Computed values

MoS2, sheet, +0.8% biaxial strain in its plane by DFT-PBE -> lowest zone-center optical phonon frequency (negative if imaginary) 275.3 cm⁻¹
TaSiCSn (space group Pmm2, #25) by PET-OMat-S (machine-learned potential) (remark: without LO-TO splitting) -> highest Γ-point phonon frequency 806 cm⁻¹
LuTaO₄ (space group P4̄m2, #115), at 5 gigapascals by HSE06@PBE -> theoretical minimum direct energy gap 5.101 eV
zinc-blende SnC (space group F-43m) by HSEsol -> theoretical electronic band gap 1.62 eV